Computed values

monoclinic In8P3As5 [No. 6] / DFT-PBEsol / energy of formation -0.19 eV per atom
MgHgSe2 [P63mc] / DFT-PBE / energy of formation -0.71 eV per atom
orthorhombic YScAlN3 [No. 44] / DFT-PBE (remark: doubtful: it includes the strain energy of another functional's geometry) / energy of formation -1.62 eV per atom
tetragonal CdNiPCl [No. 119] / DFT-PBE / energy of formation -0.03 eV per atom
monoclinic La2Cu2ZnSn [No. 7] / DFT-r2SCAN / energy of formation -0.41 eV per atom
trigonal ZrMoCN [No. 156] / PET-MAD-S 1.6 (machine-learned potential) / energy of formation -0.60 eV per atom
trigonal Pb3S2Se [No. 164] / SCAN (remark: doubtful: it includes the strain energy of another functional's geometry) / energy of formation -0.59 eV per atom
trigonal ZrSSe [No. 156] / rev-vdW-DF2 / energy of formation -1.60 eV per atom